Simulation summary

crystal  system  theory  remark  result
MeOH adsorbed on chlorinated monoclinic HfO2(-111), with 2.3 terminal Cl and 6.9 bridging Cl per nm²  undissociated, 0.76 molecules/nm²  r²SCAN+rVV10  -  deformation energy of the surface 0.59 eV; deformation energy of the adsorbate 0.03 eV; interaction energy of the deformed adsorbate and surface -1.15 eV; nonlocal dispersion term of the adsorption energy -0.22 eV; zero-point energy change on adsorption 0.08 eV; highest harmonic wavenumber of the adsorbate 3451 cm-1
SiPh(OMe)3 adsorbed on Si(100)-(2×1), with one Cl on each dimer atom  undissociated, 0.42 molecules/nm²  r²SCAN+rVV10  -  deformation energy of the surface 0.01 eV; deformation energy of the adsorbate 0.05 eV; interaction energy of the deformed adsorbate and surface -0.62 eV; nonlocal dispersion term of the adsorption energy -0.41 eV
ClF3 adsorbed on amorphous Al2O3 with 7.2 F per nm²  coverage 0.90 per nm², intact  r²SCAN+rVV10  partly dissociated, with a bond stretched by over 18%; one small patch, and a learned potential made the glass; the surface is metastable, as it has a lower form; a bond of the surface opens  deformation energy of the surface 1.00 eV; deformation energy of the adsorbate 0.79 eV; interaction energy of the deformed adsorbate and surface -3.29 eV; nonlocal dispersion term of the adsorption energy -0.20 eV; zero-point energy change on adsorption 0.04 eV; highest harmonic wavenumber of the adsorbate 738 cm-1
hexafluoroacetylacetone (enol) adsorbed on α-cristobalite SiO2(101) with 2.4 OSiMe3 and 2.4 OH per nm²  undissociated, 0.61 molecules/nm²  r²SCAN+rVV10  distant slab atoms move, so it may depend on the cell's size; one of several forms of this termination; at best metastable, as a reacted form is lower in r2SCAN+rVV10  deformation energy of the surface 0.10 eV; deformation energy of the adsorbate 0.09 eV; interaction energy of the deformed adsorbate and surface -0.87 eV; nonlocal dispersion term of the adsorption energy -0.50 eV
iPrOH adsorbed on TiN(111), with a full layer of NH in the places of the next N  coverage 1.08 per nm², intact  r²SCAN+rVV10  an idealized termination  deformation energy of the surface 0.06 eV; deformation energy of the adsorbate 0.01 eV; interaction energy of the deformed adsorbate and surface -0.60 eV; nonlocal dispersion term of the adsorption energy -0.29 eV